formula & system & functional & remark & infrared intensity (per cell, field normal to the surface) [km/mol] \\
\hline
α-cristobalite SiO2(101) slab bearing 4.9 single silanols (≡Si-OH) per square nanometer of surface & band of the bend of OH bonded to Si (mixed with the Si-O stretch of OH bonded to Si; the lower in wavenumber of 2 such; one mode per cell) at the reacting site after the step O-H* + SiMe3(OEt) → O-SiMe2(OEt)* + CH4, computational cell 1.6 nm² in area & DFT-PBEsol & not checked against measurements; the product may have lower forms & 2.2 \\